Crystal & Symmetry & System & Theory & Remark & Result \\
\hline
titanium tin platinum sulfide TiSnPt2S8 & No. 10 & Rh_{Pt} (site 1 of 2), site fraction 1/4 & LAK & - & computed E_gap (HOMO-LUMO) 0.000 eV \\
IrRh4 & - & (110) film, about 8 Å thick ({210} on the underlying cubic axes), with Pt for the outermost Rh & mBEEF & - & computed electronic band gap 0.00 eV \\
CuGaOS & P21/c & (001) surface, 14.7 Å film & LDA & - & valence band maximum below the vacuum level 5.01 eV \\
AsBiLa4Se2 & No. 10 & Pb_{Bi}, 25% Pb doping & vdW-DF3-opt1 & - & electronic density of states near the Fermi level (within about 0.4 eV) 0.429 states/eV per atom \\
silver manganese indium telluride AgMnInTe3 & No. 1 & neutral Te_{i}, supercell of 36 atoms & r²SCAN & - & net magnetic moment of the simulation cell (spin only) 0.000 μB; max. atomic spin moment ms 4.485 μB \\
Sc-Zr compound Sc4Zr5 & No. 139 & Hf_{Zr} (next to 4 Sc and 8 Zr), site fraction 1/15 & GGA-PBEsol & - & electronic density of states near the Fermi level (within about 0.4 eV) 1.369 states/eV per atom \\
Au-In-Sn compound Au6In2Sn & No. 12 & - & r²SCAN & - & E_form -0.12 eV/atom \\
CsAuSe3 & C2/c & (110) surface, 11.0 Å film & r2SCAN+rVV10 & - & E_vac − E_CBM 3.71 eV \\
Ti-Ni-Cu-Al compound TiNiCuAl & No. 216 & (1 1 0) surface, 8.3-Å-thick slab & r²SCAN & - & γ_surf 2.03 J/m2 \\
calcium cobalt arsenide CaCo2As2 & No. 129 & (1 0 0) surface, 4.0-Å-thick slab & r²SCAN & - & computed electronic band gap 0.00 eV \\
Sc5IrIn4 & P4/mmm & (110) surface, 8.9 Å film & r²SCAN & doubtful & electronic density of states near the Fermi level (within about 0.2 eV) 0.743 states/eV per atom \\
A15 Mo3Al & Pm-3n & - & rVV10 & - & electronic density of states near the Fermi level (within about 0.4 eV) 0.449 states/eV per atom \\
Ti2MoCo3Si3 & Amm2 & - & GGA-PBEsol & - & electronic density of states near the Fermi level (within about 0.4 eV) 0.790 states/eV per atom \\
calcium ruthenium nickel silicide CaRuNiSi2 & No. 119 & (1 0 0) surface, 7.9-Å-thick slab & BLYP & - & electronic density of states near the Fermi level (within about 0.2 eV) 0.493 states/eV per atom \\
Fe-Pt-Pd-Ni compound Fe5PtPd3Ni & No. 99 & - & HSE06 & - & electronic density of states near the Fermi level (within about 0.2 eV) 0.433 states/eV per atom; spin polarization near the Fermi level -53.72 %; max. atomic spin moment ms 3.472 μB \\
MoIr8 & I4/mmm & (100) surface, 16.3 Å film & GGA-PBEsol & - & electron work function 4.94 eV \\
Ta-Al compound Ta2Al & No. 140 & (1 0 1) surface, 17.8-Å-thick slab & GGA-PBEsol & - & γ_surf 2.57 J/m2 \\
Mg-Ti-Rh-Zn compound MgTiRh4Zn2 & No. 123 & Ga_{Zn} (site 1 of 2), site fraction 1/8 & vdW-DF2 & doubtful: it includes the strain energy of another functional's geometry & ΔE_sub -0.57 eV \\
Sc2CrC2 & C2/m & - & MACE-MPA-0 (machine-learned potential) & - & E_form -0.43 eV/atom \\
Co2AuSi4 & R-3m & Ag substituting for Au, 1 in 4 & r2SCAN+SOC & - & ΔE_sub 0.61 eV \\
Mo2Ir3B5 & Imm2 & neutral C interstitial, 50-atom cell, from the pure elements & rMS-RPBEl & doubtful: it includes the strain energy of another functional's geometry & defect formation energy 3.51 eV \\
nickel aluminum oxide NiAl2O4 & No. 141 & Li_{Ni}, site fraction 1/4 & r²SCAN & doubtful: the cells may differ in a second way, such as a distortion that only some of them made, so their differences needn't come from the stated change & electronic density of states near the Fermi level (within about 0.4 eV) 0.144 states/eV per atom; max. atomic spin moment ms 1.893 μB \\
C2FKO6Pb2 & No. 194 & nanosheet, N = 2 layers & vdW-DF-C09 & - & valence band maximum below the vacuum level 5.12 eV \\
Ca2Cu4Ga3Si & P-4m2 & - & HSE06 & - & electronic density of states near the Fermi level (within about 0.4 eV) 0.338 states/eV per atom \\